At the rev-vdW-DF2 level, AlH$_{2}$(CH$_{3}$)/D0_23-ZrAl$_{3}$(110) (Al-terminated) shows a minimum Al-Al bond length between adsorbate and surface of 2.65 Å, a shortest interfacial Al–Zr bond, adsorbate Al to surface Zr of 2.94 Å, a shortest interfacial H–Al bond, adsorbate H to surface Al of 1.74 Å, an Al–C bond length in the adsorbate of 1.97 Å, a C–H bond length in the adsorbate of 1.10 Å and an Al–H bond length in the adsorbate of 1.81 Å.

According to r²SCAN, interstitial Ti in a-SiN:H with 20 at.% H (average of the lowest-energy sites of the cells) (remark: not checked against measurements; the glass is a bond-switching model; inside a band) has a (4+/3+) level relative to the valence band maximum of -0.56 eV.

According to r²SCAN, an O atom (neighbours Ga at 1.91 Å (which has 4 O), In at 2.08 Å (4 O), In at 2.22 Å (5 O), In at 2.38 Å (6 O); 2.84 Å from the defect) at an O vacancy holding one H (charge +1; as H on metal; the missing O was bonded to 4 In; nearest metals In at 2.1 Å, In at 2.2 Å, In at 2.6 Å, In at 2.6 Å and In at 3.7 Å) in amorphous multicomponent oxide with In, Ga and Zn cations in a mole ratio of 3:1:1 (remark: such values missed their lab check; a learned potential made the glass) has a ¹⁷O quadrupole coupling constant (C_Q) of -2.74 MHz and an asymmetry parameter η of the electric field gradient tensor of 0.69.

According to RPBE//rev-vdW-DF2, the dissociation of adsorbed HCO into adsorbed CH and adsorbed O on the Si-terminated (021) surface of ZrSi$_{2}$ (c < a < b setting) (remark: not checked against measurements) has a reaction energy with each species adsorbed separately of -1.80 eV.

According to LAK on r2SCAN geometries, an O atom (neighbours Ga at 1.85 Å (which has 4 O), Ga at 1.86 Å (3 O), Ga at 1.89 Å (4 O); 2.87 Å from the defect) at an O vacancy holding one H (charge 0; as H on metal; the missing O was bonded to 3 Ga; nearest metals Ga at 1.6 Å, Ga at 1.7 Å, Ga at 2.3 Å, Ga at 3.3 Å and Ga at 3.4 Å) in amorphous Ga-Zn oxide (Ga:Zn = 5:1) (remark: a learned potential made the glass; this form is never the stable one in HSE06) has an integrated s spin density within the atom's PAW sphere of 0.005 electrons and a p-orbital spin population in the atom's PAW sphere of 0.026 electrons.

According to HSE06-D3(BJ) on r2SCAN+rVV10 geometries, a parallel GaSe-type AlSe/ZrS$_{2}$ heterobilayer (AlSe on top) in AbC/BccB stacking (stacking sequence read from the bottom up, capital letters denote anions, lattice-matched by strain) (remark: not checked against measurements) has an electrostatic potential jump from the vacuum below to the vacuum above of 31.0 mV.

At the PBE0-D4//rev-vdW-DF2 level, gaseous Dy2C20Cl2H20 in the saturated vapor over solid Dy(C5H5)2Cl (chain structure, space group P212121, 4 formula units per primitive cell) (remark: the same calculation in rev-vdW-DF2 missed its lab check on differences between like compounds; melting and decomposition are ignored; this method overstates metal-organics' vapor pressures, on average over tenfold; a very soft mode may overstate the entropy and pressure) shows a y$_{i}$ at T$_{sat}$(1 Torr) of 1.

At the harmonic transition-state theory on rev-vdW-DF2 level, dissociation of adsorbed SiH$_{2}$I$_{2}$ into SiHI$_{2}$* and H* on Si-terminated Mo$_{3}$Si(110) bearing 3.7 PF$_{3}$ per nm² (cell cross-section 1.35 nm^2) (remark: this method missed its lab check on clean surfaces' barriers; the layer rearranges into a higher form than its reference, and a lower one may exist; the saddle is mainly another motion than the bond's breaking) shows a log10 k$_{fwd}$ (s⁻¹) at 200 °C of 12.3, a log10 k$_{fwd}$ (s⁻¹) at 300 °C of 12.3, a log10 k$_{fwd}$ (s⁻¹) at 400 °C of 12.3 and a log10(s$_{r}$) at 300 °C, with s$_{r}$ the reactive sticking coefficient without blocking by the layer of 0.0.

As measured, CdTe (F-43m) has a defect level below the conduction band of 0.95 eV (for Ge, deep donor, Cd site). At the r2SCAN+rVV10 with HSE06 band edges level, Cd-site Ge in CdTe (remark: spin-orbit coupling matters here, and is left out) shows a (2+/+) level relative to the valence band maximum of 0.39 eV, a (2+/+) level's depth below the conduction band minimum of 1.19 eV, a (+/0) level relative to the valence band maximum of 0.75 eV and a (+/0) level's depth below the conduction band minimum of 0.82 eV.

At the r2SCAN+rVV10//rev-vdW-DF2 level, the reaction Ni(CH2CHCH2)(Cp)* → Ni(cyclo[CCHCHCHCH])(CH2CHCH2)* + H* on Ni/Si-terminated NiSi(111) precovered with 2.6 N(CH3)2 per nm² (1.16 nm² cell) (remark: the same calculation in rev-vdW-DF2 missed its lab check on clean surfaces' barriers; the layer rearranges into a higher form than its reference, and a lower one may exist; the barrier may be too high, as the path starts above the reactants' lowest state) shows an activation energy from the adsorbed reactant of 1.05 eV.

At the PBEsol on HSE06 geometries level, Ti-site Ru in rutile (O$_{2}$Ti) (charge -1, spin 1/2, about D2h symmetry, nucleus: Ru with 6 O at 2.00 to 2.05 Å, part of the defect and with the most spin) shows a Voronoi atomic spin population ρ of 0.716 electrons.

According to r2SCAN+rVV10, the band of the torsion of OH bonded to Si (one mode per cell) at the reacting site after the step Ge-O-H* + HfCl4 → Ge-O-HfCl3* + HCl (earlier: GeCl4 binds at O-H and loses Cl as HCl, then H2O replaces the grafted group's Cl with OH, releasing HCl (three times)) on hydroxylated α-cristobalite SiO$_{2}$(101) (single silanols, 4.9 OH/nm²) (supercell cross-section 1.6 nm²) (remark: such values missed their lab check in r2SCAN+rVV10; the product may have lower forms; less sure, as it couples to atoms that were held) has a wave number (harmonic) of 544 cm⁻¹ and a harmonic frequency with H replaced by D of 404 cm⁻¹.

According to HSE06, Ti on Si's site next to a vacancy of N in beta-Si3N4 (P63/m) (on the N site with 3 Si neighbours at a mean 1.73 Å, net spin 1 μB at charge 0 and 0 μB at charge -1) (remark: such values missed their lab check) has a photoluminescence linewidth at 0 K for recombination of a conduction-band electron with the defect in charge state 0 of 0.57 eV and a PL FWHM (0 K, hole capture, initial charge -1) of 0.55 eV.

According to ωB97X-D3(BJ), the product adduct in the gas-phase ligand-exchange reaction of TaH$_{2}$I$_{3}$ with AlH$_{3}$ to give TaH$_{3}$I$_{2}$ and AlH$_{2}$I (singlet state) has a Mayer bond order of the extra hydrogen–aluminum bond connecting the two reactant fragments of 0.43 and a Σq_Hirshfeld (atoms of reactant 1) of -0.03 e.

According to HSE06, an O vacancy with added N near the interface of orthorhombic Hf0.5Zr0.5O2(100) on amorphous Al2O3 (0.7 Å into the amorphous Al2O3 from interface 1) (remark: one site in one model; this method missed its lab check) has a Fermi contact coupling of 14N at the atom carrying the most spin, charge state +3 of 28.1 MHz.

At the HSE06 level, a P vacancy defect in GaP (total magnetization (μB): 1 for q = 0, 0 for q = -1) (remark: one charge is never the lowest (negative U)) shows a ΔQ (0/-1) of 5.10 amu^½ Å and a largest atomic displacement between the 0 and -1 charge states of 0.28 Å.

At the r²SCAN level, layered hexagonal GaN co-doped with 16.7 cat% Mg and 16.7 cat% Hf, held flat (+2% biaxial strain relative to the wurtzite phase's (0001) plane, one Ga$_{32}$Mg$_{8}$Hf$_{8}$N$_{48}$ SQS cell) (remark: not checked against measurements) shows a relative energy (wurtzite film = 0) of 251.7 meV per formula unit.

At the HSE06 level, V_OH defect (one H inside an O vacancy) in amorphous SnO$_{2}$ (per-site values, averaged) (remark: a learned potential made the glass; not checked against measurements; the RPA puts such levels lower in energy; some of its traps are shallow in r2SCAN, and may ionise in a larger cell; at some sites another trap is over 1 eV lower) shows a (+/−) level's depth below the conduction band minimum of -0.89 eV and a (+1/-1) charge transition level below the conduction band minimum, after any downhill hop in each charge state of -1.36 eV.

According to HSE06, Zr-site La paired with the H interstitial in O$_{4}$SiZr (I4$_{1}$/amd, No. 141) (charge -1, spin 1/2, about C1 symmetry, nucleus: Zr with 8 O at 2.15 to 2.36 Å, with the most spin) (remark: hardly checked against measurements for such a metal; this charge is never the stable one; the orbital term is left out, and may be large; the isotropic part lacks core polarization) has a ⁹¹Zr dipolar hyperfine term T (A∥ = a$_{iso}$ + 2T) of 26.4 MHz.

At the r²SCAN level, the Co interstitial in AlGa$_{3}$P$_{4}$ (P$\bar{4}$3m, No. 215) (ordered phase of the alloy) shows a nearest-neighbour Co–Ga distance, charge state +1 of 2.47 Å.

At the HSE06 level, interstitial O near the interface of amorphous Al2O3 on amorphous InGaZnO4 (0.9 Å into the amorphous Al2O3 from interface 2, bonded to 2 O at charge +2, bonded to 3 Al at charge -2) (remark: one site in one model; a metastable level; this method missed its lab check) shows a (-1/-2) charge transition level above the VBM of amorphous InGaZnO$_{4}$ of 1.82 eV, a conduction band minimum of amorphous InGaZnO$_{4}$ minus the (-1/-2) charge transition level of 0.80 eV, a (-1/-2) charge transition level above the VBM of amorphous Al$_{2}$O$_{3}$ of 1.66 eV and a conduction band minimum of amorphous Al$_{2}$O$_{3}$ minus the (-1/-2) charge transition level of 3.78 eV.

According to rev-vdW-DF2, HCHO adsorbed on Ru(0001) precovered with 2.0 CH2CHCHCH2 per nm² (1.02 nm² cell) has a Bader net charge Q$_{ads}$ of -0.66 e, a ΔWF on adsorption of 0.06 eV and a highest-frequency harmonic mode of the adsorbate of 2871 cm⁻¹.

According to HSE06, N-site As paired with Ga-site Mn in GaN (charge 0, spin 2, about C3v symmetry, nucleus: N with 3 Ga at 1.92 to 1.93 Å and 1 Mn at 1.99 Å, 1.99 Å from the atom with the most spin, mean of 3 alike) has an a$_{iso}$(¹⁴N) of 0.20 MHz, a ¹⁴N anisotropic hyperfine constant b (A∥ = a + 2b) of -0.37 MHz, an e²Qq/h (¹⁴N) of -1.20 MHz, a η$_{Q}$ of 0.29, a Voronoi atomic spin population ρ of 0.041 electrons and a p-orbital spin population in the atom's PAW sphere of 0.005 electrons.

According to r2SCAN+rVV10, the band of the antisymmetric Ge-H stretch of GeH3 bonded to Ge (4 modes per cell) at the reacting site after the step Ge2H6(g) → GeH3* + GeH3* (at the two atoms of one dimer (bare Ge and bare Ge)) on Ge(001)-(2×1) surface terminated with hydrogen except at the reaction site (supercell cross-section 2.6 nm²) (remark: the product may have lower forms) has a harmonic wavenumber of the lowest mode in the band of 2135 cm⁻¹ and a maximum harmonic wavenumber among the band's modes of 2144 cm⁻¹.

At the RPBE ΔSCF on r2SCAN+rVV10 geometries level, a surface N atom (bonded to 5 Ti, and to Al of the adsorbate; level with the adsorbate-free surface's top heavy atom) beside the adsorbed product of the step AlEt3 → AlEt2* + Et* on bare TiN(100) (coverage 0.86 per nm²) (remark: its lab check passed, but had no case like this; the product may have lower forms) shows a N 1s binding energy (referenced to the Fermi level, calibrated to one measured line) of 397.16 eV and a N 1s chemical shift referenced to the substrate's own N 1s line of -0.06 eV.

According to RPBE//r2SCAN+rVV10, the etch step (*Ge)2(*SiH)Ge• + CH2F2(g) → (*Ge)2(*SiH)GeF + CH2F(g) (the dangling bond taking F from CH2F2) on hydrogen-passivated Si$_{0.5}$Ge$_{0.5}$(100)-2×1 surface with a single H bonded to every dimer atom (supercell cross-section 1.22 nm²) (remark: r2SCAN+rVV10 missed its lab check on barriers; one random arrangement of the alloy; semilocal DFT tends to lower or remove radicals' barriers) has an activation barrier relative to the adsorbed reactants of 1.02 eV, a ΔE$_{TS}$ vs. isolated reactants of 1.19 eV, a ΔE‡_rev (adsorbed products → TS) of 0.61 eV and an overall energy barrier (largest increase from any state to a subsequent one, including desorption) of 1.19 eV.

At the PBEsol ΔSCF on r2SCAN+rVV10 geometries level, a surface Ir atom (bonded to 9 Ir, and to C of the adsorbate; 1.1 Å below the adsorbate-free surface's top heavy atom) beside intact adsorbed (1,3-cyclohexadiene)(methylcyclopentadienyl)iridium on (111) surface of iridium with 25% of its fcc hollows occupied by oxygen in a 2×2 superstructure (areal coverage of 0.98 per square nanometer) (remark: its lab check passed, but had no case like this; partly dissociated, with a bond stretched by over 18%; a bond of the surface opens) shows an Ir 4f7/2 chemical shift referenced to the substrate's own Ir 4f7/2 line of -0.39 eV.

At the r2SCAN-D4//ωB97X-D3(BJ) level, the gas-phase dissociative electron attachment e⁻ + RuH(hfac)(CO)2 → RuH(hfac)(CO)⁻ + CO (hfac: hexafluoroacetylacetonato) (remark: not checked against measurements) shows a thermochemical threshold E$_{th}$(0 K) of 0.03 eV.

According to r²SCAN, K on Mo's site in Mo2C (Pbcn) (remark: not checked against measurements) has a heat of solution of potassium (references: bulk K and bulk Mo) of 5.74 eV.

According to r²SCAN, an O atom (bonded to 3 Ga; 3.66 Å from the defect) at an O vacancy holding one H (charge -1; as H on metal; the missing O was bonded to 1 In, 1 Ga and 1 Zn; nearest metals Ga at 1.6 Å, Zn at 1.7 Å, In at 2.5 Å, Zn at 3.2 Å and Ga at 3.2 Å) in amorphous multicomponent oxide with In, Ga and Zn cations in a mole ratio of 1:2:1 (remark: not checked against measurements; a learned potential made the glass; metals trap two of the electrons, and in HSE06 such forms are almost never as stable as charge +1; without the cell's charged background, about 0.2 eV higher per unit of positive charge; with the core hole its sign may differ) has an O 1s binding energy shift in the initial-state approximation, relative to the O mean in the pristine film of 0.33 eV and an initial-state O 1s core-level binding energy shift relative to the same atom in the defect-free structure of -0.14 eV.

According to r2SCAN ΔSCF on r2SCAN+rVV10 geometries, a Zr atom (bonded to 4 N, and to F of the surface) of intact adsorbed Zr(NMe2)4 on Si(100)-(2×1) with two F atoms per dimer, one at each end (areal coverage of 0.85 per square nanometer) (remark: not checked against measurements; at best metastable, as a reacted form is lower; less sure for a transition metal in a compound) has a Zr 3d5/2 CLS relative to Zr bonded to 4 N in gaseous TDMAZ of 1.23 eV, an initial-state part of the Zr 3d5/2 shift (relative to Zr bonded to 4 N in gaseous Zr(NMe2)4) of 2.24 eV and a final-state (screening) part of the Zr 3d5/2 shift (relative to Zr bonded to 4 N in gaseous Zr(NMe2)4) of -1.01 eV.

At the PBE0-D3(BJ)//ωB97X-D3(BJ) level, the product complex of the gas-phase protolysis TaH3Cp2 + PH3 → TaH3(PH2)Cp + CpH (singlet) (remark: not checked against measurements) shows an enthalpy relative to the separated reactants at 298 K of 149.5 kJ mol⁻¹.